Calculated properties

Compound  Space group  System  Functional  Remark  Result
Sc3CoIn2  P4/mmm  +1.2% biaxial strain in the (110) plane  r2SCAN meta-GGA  -  atomic volume 20.5 Å³ per atom
LaYCo intermetallic  Immm  at a pressure of 2 GPa  PET-OMat-S (machine-learned potential)  without LO-TO splitting  top zone-centre optical mode 182 cm⁻¹
Sc2Rh4Cu2B  I4/mmm  -  SevenNet-0 (machine-learned potential)  -  polycrystalline shear modulus in the Voigt-Reuss-Hill approximation 31.10 GPa; VRH-averaged elastic modulus E 87.46 GPa; C11 201.5 GPa; C12 107.6 GPa; C13 148.9 GPa; C33 199.7 GPa
Y4Si3GeO14  Pm  -  DFT (PBEsol)  -  atomic volume 13.0 Å³ per atom
InKSTe  Cc  cell parameters taken from AgInSTe  DFT (PBEsol)  without LO-TO splitting  top zone-centre optical mode 341 cm⁻¹
CsK2I2Br  Immm  -  r2SCAN meta-GGA  -  atomic volume 46.1 Å³ per atom
CsAgF5 (cesium silver fluoride)  C2/m  cell parameters taken from FrAgF5  HSE06 hybrid DFT  -  DOS within ~0.2 eV of E_F 0.061 states/eV per atom
D019 Fe3Sn  P63/mmc  +3.6% shear strain between [11-20] and [0001]  DFT (PBEsol)  -  lowest ω_opt(Γ) (< 0 if imaginary) 107.3 cm⁻¹
Al2AsSb  R-3m  -  PET-OMAD-S (machine-learned potential)  -  polycrystalline shear modulus in the Voigt-Reuss-Hill approximation 32.19 GPa; VRH-averaged elastic modulus E 83.93 GPa; C11 114.2 GPa; C12 46.73 GPa; C13 52.11 GPa; C33 110.7 GPa
SrN3I  P2_1/m  -  DFT (PBEsol)  -  E_f -0.72 eV/atom
CsGeF3  P21/m  -  DFT (PBEsol)  doubtful: two programs disagree under PBEsol  hole effective mass m_h* harmonically averaged over directions 1.814 m_e
Ni3InSn2 intermetallic  P6/mmm  -  DFT (PBEsol)  -  lowest ω_opt(Γ) (< 0 if imaginary) 83.05 cm⁻¹; basal-plane ρ_e-ph at room temperature 18.85 μΩ·cm; phonon-limited resistivity along the c axis at room temperature 3.899 μΩ·cm; λ_e-ph 0.144; average distance an electron travels between collisions at room temperature 19.62 nm
Ni7Al intermetallic  I4/mmm  -1.5% equibiaxial strain in (100)  EAM (force field)  without LO-TO splitting  top zone-centre optical mode 370 cm⁻¹
TlSiTe3  P-31m  -  vdW-DF-cx  -  atomic volume 30.9 Å³ per atom
MgYPdRh intermetallic  F-43m  cell parameters taken from MgYPdAg  HSE06 hybrid DFT  -  DOS within ~0.2 eV of E_F 0.428 states/eV per atom; average v_F 5.452 10⁵ m/s
MgGeP2O8  C2/m  -  DFT-LDA  doubtful  conduction-band effective mass 0.60 m_e
YScIn2N4 (yttrium scandium indium nitride)  P2/m  -  DSH  -  theoretical energy band gap 2.81 eV
Cu2LuLaO2Te2  P4mm  -  DFT (PBEsol)  -  lowest ω_opt(Γ) (< 0 if imaginary) 43.84 cm⁻¹
LiSnAs (lithium tin arsenide)  P3m1  -  HSE06 hybrid DFT  -  theoretical E_g (direct) 1.347 eV
Ba4RhAsBrCl  P2/m  -  evGW@r²SCAN  -  theoretical energy band gap 1.55 eV
LaAl4 intermetallic  I4/mmm  -  DFT (PBEsol)  -  atomic volume 20.8 Å³ per atom
AgIn5Se8  P-42m  -  PET-MAD-S 1.6 (machine-learned potential)  -  E_f -0.65 eV/atom
Ca6SnO8 (calcium tin oxide)  Fm-3m  -  PET-OMAD-S (machine-learned potential)  -  polycrystalline longitudinal sound velocity 7.154 km s⁻¹; transverse sound velocity v_t of the polycrystalline aggregate 4.228 km s⁻¹; Debye temperature (elastic) 576.2 K
SrS2 (strontium disulfide)  C2/c  -  HSE06 hybrid DFT  -  theoretical E_g (direct) 2.589 eV
MgPd3Pt2 intermetallic  P-3m1  -  PET-OMat-S (machine-learned potential)  -  lowest ω_opt(Γ) (< 0 if imaginary) 69.39 cm⁻¹
Zn3Cd2S4Se  I-4m2  -  vdW-DF-cx  doubtful: it includes the strain energy of another functional's geometry  E_f -0.77 eV/atom
RbMgBiBr6 (rubidium magnesium bismuth bromide)  P312  -  DFT (PBEsol)  -  E_f -1.38 eV/atom
Na2RbBN2  I4/mmm  cell parameters taken from KNa2BN2  HSE06 hybrid DFT  -  average nearest-neighbor distance 1.983 Å; ⟨d_NN⟩ (Rb site, 20-fold coordination) 3.237 Å
Ge5Si3  P-43m  -  evGW@r²SCAN  -  theoretical E_g (direct) 1.112 eV
W2OF8  C2/m  -  rVV10  without LO-TO splitting  top zone-centre optical mode 802 cm⁻¹
Ni2AgAl3 intermetallic  Cmmm  -  DFT-LDA  without LO-TO splitting  top zone-centre optical mode 356 cm⁻¹
ScAu5 intermetallic  P4/mmm  -  r2SCAN meta-GGA  -  theoretical density 15.71 g cm⁻³; average nearest-neighbor distance 2.841 Å; lattice constant a 3.567 Å; c lattice constant 8.553 Å; ⟨d_NN⟩ (Sc site, 10-fold coordination) 2.887 Å